formula & symmetry & case & theory & remark & ΔE$_f$ [eV] \\
\hline
Al$_3$RhMg$_3$Si$_2$ & No. 157 & Mg$_{Al}^{×}$ defect, 54-atom supercell, referenced to the pure elements & TM & doubtful: it includes the strain energy of another functional's geometry & 0.52 \\
Al$_8$CoRu$_7$ & No. 65 & Co$_{Al}^{×}$ defect (next to 8 Ru), 32-atom supercell, referenced to the pure elements & r2SCAN & - & 1.85 \\
Zn$_5$Cd$_2$S$_7$ & No. 160 & V$_{Cd}^{×}$ defect (site 1 of 2), 42-atom supercell, referenced to the pure elements & PET-OMat-S (machine-learned potential) & - & 3.20 \\
Hg2SSe & P3m1 & neutral S-on-Se antisite, 36-atom cell, from the pure elements & PET-OMat-S (machine-learned potential) & - & 0.13 \\